- the reaction Al(C2H5)I* → Al(C2H5)* + I* on Al-terminated Al3Ti(110): r2SCAN+rVV10//rev-vdW-DF2 (remark: the same calculation in rev-vdW-DF2 missed its lab check; the top lies below the separated reactants or products) activation barrier from the adsorbed reactant 0.06 eV
- shorted capacitor of wurtzite Al0.67Sc0.33N (0001) on Ti-ended TiN(111) and under Ru(0001), 8 cation planes thick, ordered alloy with zigzag chains of the rarer cation, rock-salt TiN and hcp Ru strained to fit the film, abrupt single-domain model, polarized toward the top interface, planes counted from the interface that the polarization points away from: r2SCAN+rVV10 (remark: not checked against measurements; the bottom electrode is strained by up to 5.6%) out-of-plane polar cation-anion offset in cation plane 7 0.54 Å, out-of-plane polar cation-anion offset in cation plane 8 0.57 Å
- Ru(0001) slab with an ordered (2×2) overlayer of O adatoms in threefold hcp positions (¼ monolayer), surface Ru atom (bonded to O and 9 Ru, and to C of the adsorbate; 1.1 Å below the adsorbate-free surface's top heavy atom; one of 2 alike) beside intact adsorbed 3-hexyne, adsorbed at a surface density of 0.99 × 10¹⁴ per cm²: RPBE ΔSCF on r2SCAN+rVV10 geometries (remark: its lab check passed, but had no case like this) core-level Ru 3d5/2 binding energy (from the Fermi level, calibrated to one measured line) 280.10 eV, core-level Ru 3d5/2 binding-energy shift (relative to the substrate's own line) 0.11 eV
- hydrolysis of the Si–C bond of Si(OH)2F-CH3 (a low-k organosilicate cluster model) in aqueous solution, in pure water, 3 extra waters treated explicitly, associative pathway other than the most favorable one found: PBE0-D3(BJ)/SMD//B3LYP-D4 (remark: this method missed its lab check) Gibbs energy barrier at 25 °C (largest rise from the reactants or any minimum reached first) 177.8 kJ/mol
- gas-phase dissociative ionization e⁻ + Ru(CO)4(thf) → Ru(CO)3(thf)⁺ + CO + 2 e⁻, thf: tetrahydrofuran: ωB97M-V//ωB97X-D3(BJ) (remark: not checked against measurements; far from the other functionals) thermochemical threshold energy at 0 K 7.37 eV
- the gas-phase ion-pair formation e⁻ + Ga(acac) → Ga⁺ + acac⁻ + e⁻, acac: acetylacetonato: B2GP-PLYP-D3(BJ)//ωB97X-D3(BJ) (remark: not checked against measurements) thermochemical threshold energy at 0 K 7.62 eV
- (110) face of bare tungsten, ordered monolayer of the thiol C2H6S (R-SH → RS* + ½ H2, R = ethyl), molecules packed at 3.54 per nm², 1 to a cell: optB88-vdW on rev-vdW-DF2 geometries (remark: not checked against measurements) reaction energy per molecule (from the uncoated surface and the gas, negative if favourable) -2.53 eV
- amorphous In-Ga-Zn-O (In:Ga:Zn = 5:1:3), In atom (neighbours O at 2.07, 2.08, 2.12 and 2.15 Å; nearest metal Zn at 3.04 Å; 2.39 Å from the defect) at an O vacancy (charge +2; the missing O was bonded to 2 In and 1 Zn; nearest metals Zn at 2.0 Å, In at 2.4 Å, In at 2.5 Å, In at 3.4 Å and In at 3.5 Å): r2SCAN meta-GGA (remark: such values missed their lab check, which had only other elements; a learned potential made the glass) quadrupole coupling C_Q of ¹¹⁵In 325 MHz, field-gradient asymmetry η 0.57
- perovskite BaTiO3 with 7 Sn for Ti in 8 formula units, one quasi-random cell, stress-free, space group Pm-3m, pseudocubic axes a ≤ b ≤ c, single domain at 0 K and fixed strain: GGA-PBEsol (remark: the same calculation in r2SCAN+rVV10 missed its lab check; its symmetry isn't settled) mean static permittivity 28.2, static permittivity along a 28.2, static permittivity along b 28.2, static permittivity along c 28.2
- monoclinic InGaZnO4 (No. 10), Sn–vacancy defect pair (Sn_In–V_In), Ga and Zn ordered in rows, charge -1, spin 1/2, on the In site with 6 O at a mean 2.19 Å and the In site with 6 O at a mean 2.19 Å, about C1 symmetry, nucleus: In with 6 O at 2.09 to 2.26 Å, 2.23 Å from the atom with the most spin: PBEsol on HSE06 geometries quadrupole coupling eQVzz/h of ¹¹⁵In 142 MHz, net spin on the atom (in its Voronoi cell) -0.004 electrons
- reaction intermediate (MoO2I2 + BH3 → MoH(O)(BH2O)I2, addition, gas phase), total spin 0, having both the existing and the new bonds: PW6B95-D3(BJ)//ωB97X-D3(BJ) (remark: not checked against measurements) enthalpy at 298 K relative to the separated reactants -95.7 kJ/mol
- m-phase ZrO2 (P21/c) containing calcium at 3.12% and molybdenum at 3.12% of all cations, σ = 0, single SQS configuration, Zr30CaMoO64: HSE06 on r2SCAN+rVV10 geometries (remark: not checked against measurements) energy relative to the polar Pca21 phase -53.6 meV per formula unit
- gas-phase dissociation ZnMe(NC4H8) → Zn(NC4H8) + CH3, ligand: pyrrolidino: ωB97M-V//ωB97X-D3(BJ) (remark: not checked against measurements) bond dissociation energy at 0 K 3.27 eV
- the gas-phase reaction PH2(tBu) + HF → PH(tBu)F + H2: ωB97M(2)//PBE0-D3(BJ) (remark: not checked against measurements; the barrier from the reactants' complex may be much higher) activation enthalpy at 298 K (one step, from separated reactants) 241.6 kJ/mol
- calcium- and germanium-codoped wurtzite AlN, with 8.33% and 8.33% of cation sites occupied, respectively, 0 GPa, Al40Ca4Ge4N48 quasirandom supercell, single configuration, one polar domain: HSE06 hybrid DFT (remark: not checked against measurements) piezoelectric constant e33 1.44 C/m², piezoelectric constant e31 -0.54 C/m², piezoelectric constant e15 -0.37 C/m², piezoelectric constant e31,f of a clamped film -1.02 C/m²
- amorphous SiO2 with 4.1 OH groups per square nanometer, reaction O-H* + (O)2BCl* → (O)3B* + HCl (later ligand exchange; following O-H* + BCl3 → O-BCl2* + HCl and then O-H* + O-BCl2* → (O)2BCl* + HCl; the grafted B is bonded to two O of the surface), slab model with a 1.45 nm² lateral cell: transition-state theory on HSE06-D3(BJ)//r2SCAN+rVV10 (remark: r2SCAN+rVV10 missed its lab check on barriers; may be largely strain; one patch of a glass that a learned potential made) log10 of the rate constant of crossing the barrier in s⁻¹ (from the start of the path, 100 °C) -12.1, log10 of the rate constant of crossing the barrier in s⁻¹ (from the start of the path, 200 °C) -7.0, log10 of the rate constant of crossing the barrier in s⁻¹ (from the start of the path, 300 °C) -3.6, log10 of the rate constant of crossing the barrier in s⁻¹ (from the start of the path, 400 °C) -1.3
- m-ZrO2 (space group P21/c) with substitutional Sc at 12.5% of cation sites and F at 6.25% of anion sites, σ = 0, single SQS configuration, Zr28Sc4O60F4: r2SCAN+rVV10 mean Born effective charge of Sc 3.95 e, mean Born effective charge of Zr 5.24 e, mean Born effective charge of O -2.61 e, mean Born effective charge of F -1.52 e
- bare molybdenum(110), tetrakis(dimethylamido)hafnium adsorbed on a full inhibitor layer of trimethoxy(propyl)silane (bound by Si(nPr)(OMe)3 → SiC5H13O2* + CH2O* + ½ H2; 2.0 per nm²), less one molecule per cell,, 1.54 nm² of surface per supercell: rev-vdW-DF2//r2SCAN+rVV10 (remark: not checked against measurements) molecular adsorption energy (negative if bound) -0.59 eV
- octafluorocyclobutane adsorbed on bare RuAl(110), adsorbed without dissociation, 1.00/nm²: r2SCAN+rVV10 net Bader charge on the adsorbate -0.08 e, work function change on adsorption -0.25 eV
- rock-salt ZrN (Fm-3m), O migration by the interstitial mechanism, path: the lowest for long-range travel: r2SCAN meta-GGA (remark: not checked against measurements) migration barrier 2.39 eV, migration volume (positive if pressure raises the barrier) 3.4 Å³, slope of the migration barrier with tensile biaxial strain in the (001) plane (minimum over orientations) -431 meV/%, slope of the migration barrier with tensile biaxial strain in the (001) plane (maximum over orientations) 86 meV/%, slope of the migration barrier with tensile strain under uniaxial stress along [100] (minimum over orientations) -178 meV/%, slope of the migration barrier with tensile strain under uniaxial stress along [100] (maximum over orientations) 248 meV/%
- F atom loss from gaseous SnF2(OH)2 to form SnF(OH)2: CCSD(T)//ωB97X-D3(BJ) (remark: not checked against measurements) bond dissociation energy at 0 K 4.85 eV
- the reaction TiCpNCl3* → TiCpNCl2* + Cl* on N/Ti-terminated TiN(100): RPBE//rev-vdW-DF2 activation barrier from the adsorbed reactant 0.25 eV
- amorphous In-Ga-Zn-O (In:Ga:Zn = 1:2:1), O atom (bonded to 2 In and 2 Ga; 3.20 Å from the defect) at an O vacancy holding one H (charge -1; as H on metal; the missing O was bonded to 1 In, 1 Ga and 1 Zn; nearest metals In at 2.0 Å, Zn at 2.1 Å, Ga at 2.6 Å, Ga at 3.2 Å and Zn at 3.5 Å): r2SCAN meta-GGA (remark: not checked against measurements; a learned potential made the glass; metals trap two of the electrons, and in HSE06 such forms are almost never as stable as charge +1; includes a lasting rearrangement of the glass; without the cell's charged background, about 0.2 eV higher per unit of positive charge; with the core hole its sign may differ) initial-state O 1s binding-energy shift (relative to its element's mean in the defect-free film) 0.03 eV, initial-state O 1s binding-energy shift (relative to the same atom without the defect) 0.03 eV
- V_O + H near the interface of a-HfO2 on a-SiO2, depth in a-HfO2 = 0.3 Å, relative to interface 1: r2SCAN meta-GGA (remark: one site in one model; a lower structure may be missing; not checked against measurements) passivation reaction energy (negative if exothermic) exchanging atoms with H2 molecules (Fermi level at mid-gap of amorphous HfO2) -0.86 eV